First-principles data

According to r2SCAN meta-GGA, InNiBi [F-43m] has a near-Fermi-level density of states (DOS, window half-width ≈ 0.2 eV) of 0.394 states/eV per atom, an avg. Fermi velocity v_F of 7.799 10⁵ m/s, a shear modulus (VRH average) of 28.84 GPa, an E_Hill of 77.44 GPa, an elastic tensor component C11 of 140.1 GPa and an elastic tensor component C12 of 53.06 GPa.

At the HSE03 level, B2 cobalt aluminide [Pm-3m] (ε_biax = +1% in the (111) plane) shows a near-Fermi-level density of states (DOS, window half-width ≈ 0.2 eV) of 0.231 states/eV per atom, an avg. Fermi velocity v_F of 3.347 10⁵ m/s, a strain energy of 3.256 meV atom⁻¹ and an average in-plane stress (tensile positive) of 4.598 GPa.

According to DFT (PBEsol), BaAlAgGe2 [I-4m2] has a near-Fermi-level density of states (DOS, window half-width ≈ 0.2 eV) of 0.372 states/eV per atom, a direction-averaged Drude plasma frequency of 2.959 eV, an unscreened plasma energy in the basal plane of 2.989 eV, a c-axis unscreened plasma energy of 2.898 eV, a direction-averaged ρλ of 30.61 10⁻¹⁶ Ω m² and a (ρλ)_ab of 29.72 10⁻¹⁶ Ω m².

At the AM05 level, Ag2Au [I4/mmm] (using the Pd2Au cell parameters) shows a near-Fermi-level density of states (DOS, window half-width ≈ 0.2 eV) of 0.266 states/eV per atom and an avg. Fermi velocity v_F of 11.94 10⁵ m/s.